HSE run on Co(C4H6N8)(N3)2 (P-1) finished: computed layer band gap = 3.01 eV
HSE run on Pt2TeSe3 (C2/m) finished: computed layer band gap = 1.39 eV
r2SCAN+rVV10 run on BiSiTe3 (R-3) finished: computed layer band gap = 1.73 eV, computed layer least direct gap = 2.01 eV, computed layer band gap with spin-orbit coupling = 0.97 eV
HSE run on GdAt2Cl (C2/m) finished: computed layer band gap = 3.66 eV
r2SCAN+rVV10 run on Ni2HfTe3 (P21/m) finished: computed layer band gap = 0.00 eV
HSE run on P (R-3m) finished: computed layer band gap = 2.70 eV
HSE run on Ti3SBr4Cl3 (P3) finished: computed layer band gap = 2.41 eV
HSE run on Gd2GeCl2 (P-3m1) finished: computed layer band gap = 0.55 eV
HSE run on CaBi2O(BO3)2 (Pnma) finished: computed layer band gap = 4.63 eV
r2SCAN+rVV10 run on In2TaNb2S6 (R32) finished: computed layer band gap = 0.00 eV
HSE run on Ag2PtBr8 (C2/m) finished: computed layer band gap = 1.94 eV
HSE run on Sn2TeSe6 (C2/m) finished: computed layer band gap = 1.06 eV
HSE run on C8H7KS2 (P21/c) finished: computed layer band gap = 2.81 eV
HSE run on BiPCl (C2/m) finished: computed layer band gap = 1.19 eV
HSE run on ThTe3 (P21/m) finished: computed layer band gap = 1.33 eV
r2SCAN+rVV10 run on Cu(IO3)2 (P21/m) finished: computed layer band gap = 1.09 eV, computed layer least direct gap within one spin = 1.19 eV, computed layer band gap with spin-orbit coupling = 1.07 eV
HSE run on HfNBr (Pmmn) finished: computed layer band gap = 3.25 eV
HSE run on BaThBr6 (Pmma) finished: computed layer band gap = 4.05 eV
HSE run on MnAlCl6 (C2) finished: computed layer band gap = 1.62 eV
HSE run on ZrSe2 (P-3m1) finished: computed layer band gap = 1.18 eV
r2SCAN+rVV10 run on Sb2Te3 (P-3m1) finished: computed layer band gap = 0.90 eV, computed layer least direct gap = 0.94 eV, computed layer band gap with spin-orbit coupling = 0.54 eV
HSE run on PdPS (Pbcn) finished: computed layer band gap = 2.17 eV
HSE run on Tl2GeTeO6 (R3) finished: computed layer band gap = 4.21 eV
HSE run on InSnF3 (Cmcm) finished: computed layer band gap = 3.74 eV
HSE run on AgSbBr4 (C2/c) finished: computed layer band gap = 3.02 eV
HSE run on PaOBrCl (R3m) finished: computed layer band gap = 2.13 eV
HSE run on TaSeBr (C2/m) finished: computed layer band gap = 0.30 eV
HSE run on Co3MnO8 (R-3m) finished: computed layer band gap = 2.74 eV
r2SCAN+rVV10 run on CoPtTe4 (P2/m) finished: computed layer band gap = 0.00 eV
HSE run on Bi2Se3 (R-3m) finished: computed layer band gap = 1.44 eV
HSE run on CdSb2F12 (P-1) finished: computed layer band gap = 6.72 eV
HSE run on RhSbS3 (P21/m) finished: computed layer band gap = 1.06 eV